DFT results

## In-Ga-Zn oxide (amorphous, 1:2:1 metal atomic ratio), O atom (bonded to 2 Ga and 1 Zn at 1.83 to 1.95 Å), quenched structure 8, no defects
r²SCAN results
remark: such values missed their lab check; a learned potential made the glass
oxygen-17 quadrupolar coupling C_Q: 4.83 MHz
EFG tensor asymmetry: 0.72

## In-Ga-Zn oxide (amorphous, 3:2:1 metal atomic ratio), O atom (bonded to 1 In and 2 Ga; 3.36 Å from the defect) at an O vacancy (charge +2; the missing O was bonded to 1 In and 2 Ga; nearest metals In at 2.3 Å, Ga at 2.3 Å, Ga at 2.4 Å, In at 2.9 Å and In at 3.4 Å)
LAK on r²SCAN geometries results
remark: such values missed their lab check; a learned potential made the glass; includes a lasting rearrangement of the glass
oxygen-17 quadrupolar coupling C_Q: 5.18 MHz

## amorphous In-Ga-Zn oxide (In:Ga:Zn = 1:3:6), O atom (bonded to 1 In and 3 Zn; 3.79 Å from the defect) at interstitial H (charge -1; as H on metal; nearest metals Zn at 1.6 Å, Zn at 1.8 Å, Zn at 2.6 Å, Ga at 2.9 Å and Ga at 3.4 Å)
HSE06 on r²SCAN geometries results
remark: such values missed their lab check; a learned potential made the glass; usually not the lowest form at this charge; includes a lasting rearrangement of the glass
oxygen-17 quadrupolar coupling C_Q: -3.18 MHz

## amorphous InGaO_x (In/Ga = 2/1), O atom (bonded to 3 Ga at 1.85 to 2.02 Å), quenched structure 3, no defects
HSE06 on r²SCAN geometries results
remark: such values missed their lab check; a learned potential made the glass
oxygen-17 quadrupolar coupling C_Q: 4.16 MHz

## In-Ga-Zn oxide (amorphous, 1:4:1 metal atomic ratio), O atom (bonded to 2 Ga and 1 Zn; to 2 Ga and 2 Zn without the defect; 2.22 Å from the defect) at an O vacancy (charge +2; the missing O was bonded to 2 Ga and 1 Zn; nearest metals Ga at 2.2 Å, Zn at 2.5 Å, Ga at 2.9 Å, Ga at 3.0 Å and Ga at 3.2 Å)
LAK on r²SCAN geometries results
remark: such values missed their lab check; a learned potential made the glass; includes a lasting rearrangement of the glass
oxygen-17 quadrupolar coupling C_Q: 5.67 MHz

## amorphous GaZnO_x (Ga/Zn = 1/5), O atom (bonded to 2 Ga and 1 Zn at 1.83 to 2.07 Å), quenched structure 7, no defects
r²SCAN results
remark: such values missed their lab check; a learned potential made the glass
oxygen-17 quadrupolar coupling C_Q: 5.48 MHz
EFG tensor asymmetry: 0.74

## amorphous In-Ga oxide (In:Ga = 1:5), O atom (neighbours Ga at 1.81 Å (which has 4 O), Ga at 1.91 Å (4 O), Ga at 2.01 Å (6 O); 3.63 Å from the defect) at an O vacancy (charge 0; the missing O was bonded to 3 Ga; nearest metals Ga at 1.4 Å, Ga at 1.8 Å, Ga at 2.2 Å, Ga at 3.4 Å and Ga at 3.4 Å)
r²SCAN results
remark: such values missed their lab check; a learned potential made the glass
oxygen-17 quadrupolar coupling C_Q: 5.48 MHz
EFG tensor asymmetry: 0.53

## amorphous InGaO_x (In/Ga = 3/1), O atom (bonded to 3 In and 1 Ga; 3.79 Å from the defect) at interstitial H (charge -1; as a hydroxyl; nearest metals Ga at 2.3 Å, Ga at 2.4 Å, In at 2.8 Å, In at 3.0 Å and In at 3.1 Å)
LAK on r²SCAN geometries results
remark: such values missed their lab check; a learned potential made the glass; it may ionize in a larger cell; metals trap two of the electrons, and in HSE06 such forms are almost never as stable as charge +1
oxygen-17 quadrupolar coupling C_Q: -3.08 MHz

## amorphous InGaO_x (In/Ga = 1/2), O atom (bonded to 3 In; 3.05 Å from the defect) at an O vacancy (charge 0; the missing O was bonded to 3 In and 1 Ga; nearest metals Ga at 1.8 Å, In at 2.0 Å, In at 2.0 Å, In at 2.8 Å and In at 3.6 Å)
r²SCAN results
remark: such values missed their lab check; a learned potential made the glass
oxygen-17 quadrupolar coupling C_Q: 5.30 MHz
EFG tensor asymmetry: 0.17

## amorphous GaZnO_x (Ga/Zn = 2/1), O atom (bonded to 3 Ga; 2.82 Å from the defect) at an O vacancy with one H 3.4 Å away (charge +1; as H on metal; the missing O was bonded to 2 Ga and 1 Zn; the metals nearest to the vacant site are Ga at 1.7 Å, Ga at 2.0 Å, Zn at 2.1 Å, Ga at 3.3 Å and Zn at 3.4 Å)
LAK on r²SCAN geometries results
remark: such values missed their lab check; a learned potential made the glass
oxygen-17 quadrupolar coupling C_Q: 5.00 MHz

## amorphous InGaZnO4 quenched at 3 K/ps, O atom (bonded to 2 In and 1 Ga; 3.77 Å from the defect) at an O vacancy with one H 4.4 Å away (charge +1; as H on metal; the missing O was bonded to 2 Ga and 1 Zn; the metals nearest to the vacant site are Ga at 1.8 Å, Ga at 2.0 Å, Zn at 2.7 Å, Zn at 2.9 Å and Zn at 3.2 Å)
r²SCAN results
remark: such values missed their lab check; a learned potential made the glass
oxygen-17 quadrupolar coupling C_Q: 5.74 MHz
EFG tensor asymmetry: 0.16

## In-Ga-Zn oxide (amorphous, 2:3:1 metal atomic ratio), O atom (of a hydroxyl; neighbours Ga at 1.91 Å (which has 4 O), In at 2.25 Å (5 O), Zn at 2.45 Å (5 O); H at 0.982 Å; 0.98 Å from the defect) at interstitial H (charge +1; as a hydroxyl; nearest metals Ga at 2.5 Å, In at 2.7 Å, In at 2.9 Å, Zn at 3.1 Å and Ga at 3.1 Å)
HSE06 on r²SCAN geometries results
remark: such values missed their lab check; a learned potential made the glass
oxygen-17 quadrupolar coupling C_Q: -5.40 MHz
EFG tensor asymmetry: 0.79

## amorphous InZnO_x (In/Zn = 5/1), O atom (bonded to 4 In at 2.14 to 2.28 Å), quenched structure 4, no defects
r²SCAN results
remark: such values missed their lab check; a learned potential made the glass; the sign means little, as η is near 1
oxygen-17 quadrupolar coupling C_Q: -1.60 MHz
EFG tensor asymmetry: 0.96

## amorphous InGaO_x (In/Ga = 1/1), O atom (bonded to 3 In and 1 Ga; 3.94 Å from the defect) at an O vacancy (charge +2; the missing O was bonded to 3 In and 1 Ga; nearest metals In at 2.0 Å, In at 2.1 Å, Ga at 2.3 Å, In at 2.5 Å and Ga at 3.3 Å)
r²SCAN results
remark: such values missed their lab check; a learned potential made the glass
oxygen-17 quadrupolar coupling C_Q: -2.59 MHz
EFG tensor asymmetry: 0.20

## amorphous GaZnO_x (Ga/Zn = 5/1), O atom (of a hydroxyl; neighbours Ga at 2.03 Å (which has 4 O), Ga at 2.10 Å (5 O), Zn at 2.36 Å (5 O); H at 0.981 Å; 0.98 Å from the defect) at interstitial H (charge +1; as a hydroxyl; nearest metals Ga at 2.4 Å, Ga at 2.4 Å, Ga at 2.5 Å, Ga at 2.9 Å and Zn at 3.1 Å)
HSE06 on r²SCAN geometries results
remark: such values missed their lab check; a learned potential made the glass
oxygen-17 quadrupolar coupling C_Q: 7.33 MHz
EFG tensor asymmetry: 0.43

## amorphous InZnO_x (In/Zn = 1/3), O atom (bonded to 2 In and 2 Zn; 2.65 Å from the defect) at an O vacancy holding one H (charge +1; as H on metal; the missing O was bonded to 1 In and 3 Zn; nearest metals Zn at 1.7 Å, Zn at 2.2 Å, In at 2.2 Å, Zn at 2.5 Å and Zn at 3.2 Å)
HSE06 on r²SCAN geometries results
remark: such values missed their lab check; a learned potential made the glass
oxygen-17 quadrupolar coupling C_Q: 1.58 MHz

## amorphous InZnO_x (In/Zn = 2/1), O atom (bonded to 4 In at 2.15 to 2.37 Å), quenched structure 4, no defects
HSE06 on r²SCAN geometries results
remark: such values missed their lab check; a learned potential made the glass
oxygen-17 quadrupolar coupling C_Q: 3.88 MHz

## In-Ga-Zn oxide (amorphous, 4:1:1 metal atomic ratio), O atom (bonded to 1 In and 2 Zn; 3.34 Å from the defect) at an O vacancy (charge +2; the missing O was bonded to 2 In and 1 Ga; nearest metals In at 2.3 Å, Ga at 2.6 Å, In at 2.8 Å, Zn at 3.0 Å and In at 3.8 Å)
HSE06 on r²SCAN geometries results
remark: such values missed their lab check; a learned potential made the glass
oxygen-17 quadrupolar coupling C_Q: 5.81 MHz